Simulation summary

magnesium metasilicate in Pbca, no. 61 (+1.5% [010]/[001] shear strain) was studied in PBEsol, where its energy relative to the unstrained structure equals 0.561 meV atom⁻¹ and its τ equals 1.147 GPa.
CuBi in Pmma, no. 51 (+2% (001) biaxial strain, out-of-plane dimension fixed) was studied in r²SCAN+D3(BJ), where its energy relative to the unstrained structure equals 8.461 meV atom⁻¹ and its mean in-plane stress σ<sub>∥</sub> (positive = tensile) equals 3.263 GPa.
Within PET-OMat-S (machine-learned potential), Co3Pt3Cu in Cm (+2.25% shear strain between [001] and [010]) is found to have an energy relative to the unstrained structure of 2.277 meV atom⁻¹ and a τ of 2.415 GPa.
SnGe2Si2 in Imm2 (+4.5% uniaxial strain along [100]) was studied in PET-OMat-S (machine-learned potential), where its energy relative to the unstrained structure equals 14.44 meV atom⁻¹ and its longitudinal stress in uniaxial tension (+) or compression (−) equals 4.094 GPa.
karrooite (MgTi2O5) in Cmcm (-0.8% biaxial strain in the (010) plane) was studied in PET-OMAD-S (machine-learned potential), where its energy relative to the unstrained structure equals 1.244 meV atom⁻¹ and its mean in-plane stress σ<sub>∥</sub> (positive = tensile) equals -2.250 GPa.
Within r²SCAN+D3(BJ)-ATM+SOC, MgCdGe in F-43m, no. 216 (+2.25% [111] uniaxial strain) is found to have an energy relative to the unstrained structure of 3.295 meV atom⁻¹ and a longitudinal stress in uniaxial tension (+) or compression (−) of 2.162 GPa.
TaCoAg in Cmcm, no. 63 (-0.8% [010] uniaxial strain) was studied in EAM (force field) (remark: doubtful: it relaxed to a cell whose proportions differ from the given one's by over 8%), where its energy relative to the unstrained structure equals 0.329 meV atom⁻¹ and its longitudinal stress in uniaxial tension (+) or compression (−) equals -0.860 GPa.
Within r²SCAN+rVV10, GeBiSbTe₄ in #8 (under biaxial strain of -1.2% in the (100) plane) is found to have an energy relative to the unstrained structure of 2.410 meV atom⁻¹ and a mean in-plane stress σ<sub>∥</sub> (positive = tensile) of -0.974 GPa.
Within PBEsol, rock-salt RbF in Fm-3m (+2% uniaxial strain along [001], other dimensions held) is found to have an energy relative to the unstrained structure of 1.082 meV atom⁻¹ and a longitudinal stress in uniaxial tension (+) or compression (−) of 1.060 GPa.
RuPt<sub>2</sub>AgCu<sub>4</sub> in R-3m, no. 166 (biaxially strained by +1% in the (11-20) plane) was studied in PET-OMat-S (machine-learned potential), where its energy relative to the unstrained structure equals 2.367 meV atom⁻¹ and its mean in-plane stress σ<sub>∥</sub> (positive = tensile) equals 2.692 GPa.
C5N4 in R3c (+2.25% shear strain between [1-100] and [11-20]) was studied in r²SCAN+D3(BJ), where its energy relative to the unstrained structure equals 0.229 meV atom⁻¹ and its τ equals 0.225 GPa.
β-tungsten monoboride in Cmcm, no. 63 (+2.4% (001) biaxial strain, out-of-plane dimension fixed) was studied in PET-OMAD-S (machine-learned potential), where its energy relative to the unstrained structure equals 23.70 meV atom⁻¹ and its mean in-plane stress σ<sub>∥</sub> (positive = tensile) equals 14.57 GPa.
Within vdW-DF2, In<sub>8</sub>Al<sub>2</sub>P<sub>8</sub>BiSb in Pm, no. 6 (+2% (010) biaxial strain, out-of-plane dimension fixed) is found to have an energy relative to the unstrained structure of 7.514 meV atom⁻¹ and a mean in-plane stress σ<sub>∥</sub> (positive = tensile) of 1.963 GPa.
Within GAM, Cu<sub>4</sub>ZnHgGe<sub>2</sub>S<sub>2</sub>Se<sub>6</sub> in Cm, no. 8 (biaxially strained by +3% in the (001) plane) is found to have an energy relative to the unstrained structure of 10.96 meV atom⁻¹ and a mean in-plane stress σ<sub>∥</sub> (positive = tensile) of 2.506 GPa.
monoclinic Cu2GeS3 in Cc (-3% biaxial strain in the (100) plane) was studied in SevenNet-0 (machine-learned potential), where its energy relative to the unstrained structure equals 12.53 meV atom⁻¹ and its mean in-plane stress σ<sub>∥</sub> (positive = tensile) equals -3.546 GPa.
Within MACE-MPA-0 (machine-learned potential), strontium peroxide in I4/mmm, no. 139 (-2% [100] uniaxial strain) is found to have an energy relative to the unstrained structure of 2.205 meV atom⁻¹ and a longitudinal stress in uniaxial tension (+) or compression (−) of -2.345 GPa.